## hafnium vanadium carbide HfV₃C₄ (space group R-3m, #166), (11-20) face, thickness t = 7.5 Å
r2SCAN+SOC results
remark: doubtful: it includes the strain energy of another functional's geometry
surface formation energy: 3.1 J m-2

## PdLaGe₂Si, film, in (100) orientation,, slab thickness of about 11 Å, indexed in the ordered cell, La atoms nearest the surface replaced with Y
PBEsol results
computed energy band gap: 0.0 eV

## InSbSe (space group Cm, #8)
HSE03 results
computed direct gap Eg,dir: 1.762 eV

## Ca₃SbBr₃ (space group Pm-3m, #221), V(Br)[0], supercell size: 28 atoms, reference: pure elements
r²SCAN results
formation enthalpy: 4.5 eV

## CaMg₈Rh₄ intermetallic (space group I4/mmm, #139)
PET-MAD-S 1.6 (machine-learned potential) results
ΔHf: -0.4 eV/atom

## TiNbAu intermetallic (space group P4/nmm, #129)
PBEsol results
atomic volume: 17 Å^3/atom

## Mg3ScAlSiO8 (space group Cm)
PBEsol results
atomic volume: 10 Å^3/atom

## Lu₂Si₂O₇ (space group P2₁/m, #11), V(O)[0] (site 1 of 5), supercell size: 44 atoms, reference: pure elements
r²SCAN results
formation enthalpy: 6.1 eV

## strontium calcium ruthenium germanide SrCaRu₂Ge₂ (space group P4mm, #99), Ruᵢ[0], supercell size: 24 atoms, reference: pure elements
optB88-vdW results
remark: doubtful: it includes the strain energy of another functional's geometry
formation enthalpy: 2.5 eV

## La₂SbTe₃ (space group P4/nmm, #129), (100) face, thickness t = 8.8 Å
HSE06 results
computed energy band gap: 0.6 eV

## Mg₇Sc intermetallic (space group I4/mmm, #139)
PBEsol results
density of electronic states g(E) within roughly 0.4 eV on either side of the Fermi level: 0.555 states/eV per atom

## zirconium tantalum tin telluride ZrTaSnTe₆ (space group P1, #1)
HSE06 results
computed energy band gap: 0.0 eV